First-principles data

compound & symmetry & method & result \\
\hline
BaRh2AsP & #107 & r²SCAN & maximum ρλ over the transport axes 18.4 ×10⁻¹⁶ Ω m² \\
C8H10 & #14 & r2SCAN+rVV10 & electron m* (∥ a) 1.0 m_0; me* along b 2.6 m_0; out-of-plane (⊥ ab) electron effective mass m* 5.6 m_0 \\
InGa5As4 & #160 & r2SCAN+rVV10 & In-site Vzz -29.0 ×10²¹ V/m²; In quadrupolar asymmetry parameter ηQ 0.00; In quadrupolar coupling magnitude 542 MHz; position of the highest-frequency peak in the indium NQR spectrum 90.3 MHz \\
CsPa2O6 & #227 & r²SCAN & reflectivity (450 nm) 7 %; reflectivity (550 nm) 5 %; reflectivity (633 nm) 6 %; reflectivity (650 nm) 7 % \\
MnAuSe2 & #166 & r2SCAN + spin-orbit coupling & magnetocrystalline anisotropy energy per unit volume 1.96 MJ/m³; magnetic anisotropy ΔE 1.1 meV per magnetic atom \\
Y3Mg3RhPdCu & P-6 & r²SCAN & g(EF) 0.75 per eV per atom \\
LuHCl & #166 & r2SCAN+rVV10 & Lu-site Vzz 1.18 ×10²¹ V/m²; Lu quadrupolar asymmetry parameter ηQ 0.00; Lu quadrupolar coupling magnitude 99.3 MHz; position of the highest-frequency peak in the lutetium NQR spectrum 21.3 MHz; H-site Vzz 0.03 ×10²¹ V/m²; Cl-site Vzz 0.18 ×10²¹ V/m² \\
VFeRu & #164 & r²SCAN & λ at the reflectance dip 650 nm; reflectivity at the bottom of the spectral dip 57 % \\